DFT results

According to r2SCAN, a neutral vacant Br site (next to 3 V) in a sheet of Br6 Cd1 V2 (supercell of 27 atoms) (remark: not the ground state) has an ionization energy of 4.9 eV.
At the MACE-MPA-0 (machine-learned potential) level, Bi substituting for As (9-fold site) in SrRh6As4 (P-6m2) (1 in 12) shows a substitution energy of 1.7 eV.
According to rVV10, a sheet of O7 Se1 Te2 (Pmn2₁) (layer count 1) has an electron affinity of 5.5 eV.
At the r2SCAN level, the Al1 Zn1 (110) surface (P4/mmm) (slab thickness = 6.0 Å) shows a work function of 4.5 eV.
At the MS0 level, the Co2 In1 Nb2 (100) surface (P4/mbm) (slab thickness = 14.0 Å) shows a work function of 4.1 eV.
At the PBEsol level, a neutral Zr-on-Ti antisite in N5 Ti2 Zr3 (I4/mmm) (pure-element reservoirs, 50-atom supercell) shows a defect formation energy of -0.3 eV.
At the r2SCAN level, a (11-20) film of Al1 Co1 Cu2 (thickness ≈ 8 Å, In substituted for the outermost Al) shows a net moment of 0.4 μB/atom.
According to HISS, the (110) surface of linzhiite (FeSi₂) (slab thickness = 5.7 Å) (remark: doubtful: it includes the strain energy of another functional's geometry) has a surface energy of 2.6 J/m2.
According to MS-PBEl, Sr4YSe5 (I4/m) has a density of states within about 0.4 eV of the Fermi level of 0.265 states/eV per atom.
According to HSE12, the B2 Ir2 Y1 (010) surface (Fddd) (slab thickness = 4.6 Å) has a density of states within about 0.2 eV of the Fermi level of 0.491 states/eV per atom.
At the r2SCAN level, Hf substituting for Zr in MgSc2Zr (P4/mmm) (1 in 8) shows a substitution energy of 0.1 eV.
According to HSE06, the Fe1 Ta2 V1 (110) surface (Fm-3m) (slab thickness = 4.3 Å) has a calculated band gap of 0.0 eV.
According to PET-OMat-S+D3(BJ) (machine-learned potential), Si at the In position (site 3 of 3) in Ga1 In3 Se4 (P-1) (1 of 12 replaced) has a substitution energy of 1.1 eV.
At the HSE06 level, Fe1 Ga1 (R-3m) shows a density of states within about 0.4 eV of the Fermi level of 0.323 states/eV per atom, a spin polarisation near the Fermi level of -20.56 % and a largest spin moment on one atom of 3.008 μB.
According to r2SCAN+SOC, a neutral Rh-on-Pd antisite in Al1 Cu1 Pd1 Rh1 (F-43m) (pure-element reservoirs, 32-atom supercell) has a defect formation energy of 0.3 eV.
At the HSE06 level, Ta4Mo (R-3m) shows a density of states within about 0.2 eV of the Fermi level of 0.836 states/eV per atom.
According to HSE06, Al1 O6 Sc2 Y1 (R3) has a calculated widest gap near the Fermi level of 6.255 eV and a calculated gap between filled and empty levels of 6.255 eV.
At the HSE06+D3 level, a sheet of Bi1 In1 S1 (C2/m) (layer count 1) shows a calculated smallest direct gap of 1.958 eV.
At the r2SCAN level, Pb2 Se1 Te1 (I4₁/amd) shows a volume of 32 Å³/atom.
According to r2SCAN, Ge2 Ni3 Sr1 (P6₃/mmc) has a lattice constant a of 4.012 Å, a lattice constant c of 14.28 Å, a density of 6.823 g/cm³, a mean distance to the nearest neighbour of 2.517 Å and a shortest distance between two atoms of 2.342 Å.
At the r2SCAN level, Ag1 Cs1 Mg1 S2 (Cmme) shows an energy of formation of -1.2 eV/atom.
At the SCAN level, a neutral vacant Yb site in As3 Yb4 (I-43d) (As-rich limit, 28-atom supercell) (remark: doubtful: it includes the strain energy of another functional's geometry) shows a defect formation energy of 1.9 eV.
At the rVV10 level, a sheet of Se1 Ta1 Te1 (P3m1) (layer count 1) (remark: doubtful) shows a work function of 4.8 eV.
At the r2SCAN level, Al1 As1 In1 Sb1 (R3m) shows a lattice constant a of 4.348 Å and a lattice constant c of 21.19 Å.